HSE06 (relaxed in HSE06) predicts that H interstitial in amorphous In-Si-O (In:Si = 14:1) (remark: a learned potential made the glass; not checked against measurements; some of its traps are shallow in r2SCAN, and may ionise in a larger cell) has a standard deviation among sites of the energy of the hydroxyl form with two neighbouring trapped electrons minus that of the hydride form in the -1 charge state of 0.33 eV.

DFT-HSE06 gives a-In-Si-Zn-O (In:Si:Zn = 3:1:2) containing an H_i defect (remark: a learned potential made the glass; not checked against measurements; some of its traps are shallow in r2SCAN, and may ionise in a larger cell) a standard deviation among sites of the energy of the hydroxyl form with two neighbouring trapped electrons minus that of the hydride form in the -1 charge state of 0.36 eV.